Computed values

formula & symmetry & system & functional & remark & result & measured \\
\hline
Zn3Pb3S2Te4 & P4mm & on the lattice of Pb3Cd3S2Te4 & GGA-PBEsol & - & R(589 nm) 56.69 %; n at 589 nm 4.180; 589 nm extinction coefficient 3.431; n at 193 nm 1.201; 193 nm extinction coefficient 1.902 & - \\
CdO & P6_3/mmc & - & r2SCAN meta-GGA & - & R(589 nm) 18.27 %; n at 589 nm 2.361; 589 nm extinction coefficient 0.510; n at 193 nm 1.994; 193 nm extinction coefficient 0.633 & CdO (monteponite (halite type), Fm-3m): refractive index 2.49 (at 589 nm) \\
GaLu4Mg3 & P4/mmm & - & OFR2 & - & R(589 nm) 57.07 %; n at 589 nm 2.365; 589 nm extinction coefficient 3.273; n at 193 nm 1.213; 193 nm extinction coefficient 2.035 & - \\
WMn2Ge & P4/mmm & - & GGA-PBEsol & - & R(589 nm) 63.03 %; n at 193 nm 1.585; 193 nm extinction coefficient 2.850 & - \\
Pd3Hf2Si4 & P-3m1 & on the lattice of Hf2Ni3Si4 & N12 & - & R(589 nm) 46.15 %; n at 589 nm 3.462; 589 nm extinction coefficient 2.410; n at 193 nm 1.593; 193 nm extinction coefficient 1.977 & - \\
Hg4Se3S & Cc & - & r2SCAN+D4 & doubtful: the cells may differ in a second way, such as a distortion that only some of them made, so their differences needn't come from the stated change & R(589 nm) 31.73 % & - \\
B2 TiRu & Pm-3m & +6.75% shear strain between [110] and [001] & GGA-PBEsol & - & R(589 nm) 58.48 %; 589 nm extinction coefficient 3.492; n at 193 nm 0.881 & - \\
Ru2Si & P-62m & - & GGA-PBEsol & - & R(589 nm) 64.43 %; n at 589 nm 2.778; n at 193 nm 1.795 & - \\
GaFeMn2N & P4/mmm & - & GGA-PBEsol & doubtful: it relaxed to a cell whose proportions differ from the given one's by over 8% & R(589 nm) 57.91 %; n at 589 nm 2.826; 589 nm extinction coefficient 3.496; n at 193 nm 1.418; 193 nm extinction coefficient 2.613 & - \\
NiAgS2 & P6_3/mmc & - & r2SCAN meta-GGA & - & R(589 nm) 47.81 %; n at 589 nm 3.189; 589 nm extinction coefficient 2.625; n at 193 nm 1.263; 193 nm extinction coefficient 1.094 & - \\
Al2NP & R3m & +1.6% biaxial strain in the (10-10) plane, other dimensions held & rev-vdW-DF2 & - & R(589 nm) 24.88 %; n at 589 nm 2.981; 589 nm extinction coefficient 0.155; n at 193 nm 2.225; 193 nm extinction coefficient 2.203 & - \\
Sn5GaMg4 & P4/mmm & +2% uniaxial strain along [110] & r2SCAN meta-GGA & - & R(589 nm) 72.01 %; n at 589 nm 2.442; 589 nm extinction coefficient 4.801; n at 193 nm 0.234; 193 nm extinction coefficient 2.055 & - \\
HgO & P6_3mc & - & SCAN & - & R(589 nm) 22.42 %; n at 589 nm 2.335; 589 nm extinction coefficient 0.958; n at 193 nm 1.859; 193 nm extinction coefficient 0.571 & HgO (montroydite, orthorhombic, Pnma): refractive index 2.5 (at 589 nm, single value) \\
TiSc3N2 & P6_3/mmc & at 6 GPa & GGA-PBEsol & - & R(589 nm) 40.71 %; n at 589 nm 2.612; 589 nm extinction coefficient 2.139; n at 193 nm 1.823; 193 nm extinction coefficient 1.616 & - \\
Ni3Sn2Sb & P4/mmm & - & GGA-PBEsol & - & R(589 nm) 61.07 %; 589 nm extinction coefficient 3.799; n at 193 nm 0.830; 193 nm extinction coefficient 2.720 & - \\
CeNiPb & P63/mmc & - & GGA-PBEsol & doubtful: differences from other cells or methods may come from unequal k-meshes, smearings or other settings & R(589 nm) 51.93 %; n at 589 nm 3.144; 589 nm extinction coefficient 2.998 & - \\
TiPbSe3 & Pm-3m & - & TASK & - & R(589 nm) 56.69 %; n at 589 nm 2.841; 589 nm extinction coefficient 3.389; n at 193 nm 0.912; 193 nm extinction coefficient 1.647 & - \\
Ga5FeTa & P4/mmm & -2.25% biaxial strain in the (001) plane & rSCAN & - & R(589 nm) 49.17 %; n at 589 nm 3.269; 589 nm extinction coefficient 2.739; n at 193 nm 1.648; 193 nm extinction coefficient 3.155 & - \\
Zn3Sn3Se5Te & P3m1 & - & GGA-PBEsol & - & R(589 nm) 28.32 %; n at 589 nm 2.988; 589 nm extinction coefficient 0.877; n at 193 nm 1.326; 193 nm extinction coefficient 1.981 & - \\
Ga4N3P & R3m & - & GGA-PBEsol & - & R(589 nm) 21.08 %; n at 589 nm 2.696; 589 nm extinction coefficient 0.072; n at 193 nm 2.260; 193 nm extinction coefficient 2.307 & - \\
Au3LiNaKP2 & R3m & - & HSE06 hybrid DFT & doubtful & R(589 nm) 43.60 %; 589 nm extinction coefficient 2.290 & - \\
TaNiSr2O6 & Fm-3m & - & r2SCAN meta-GGA & - & R(589 nm) 7.778 %; n at 589 nm 1.752; n at 193 nm 1.386 & - \\
Rh3Mn2Cd & P4/mmm & - & r2SCAN meta-GGA & - & R(589 nm) 56.48 %; n at 589 nm 2.725; 589 nm extinction coefficient 3.342; n at 193 nm 0.949; 193 nm extinction coefficient 1.840 & - \\
Cu2AgS2O10 & C2/m & -3% uniaxial strain along [010] & optPBE-vdW & - & R(589 nm) 10.54 %; n at 589 nm 1.066; 589 nm extinction coefficient 0.706; n at 193 nm 1.975; 193 nm extinction coefficient 0.205 & - \\